magnesium germanium nitride (11-20) [#156], 9.6 Å film by DFT-r2SCAN -> ionization potential 4.96 eV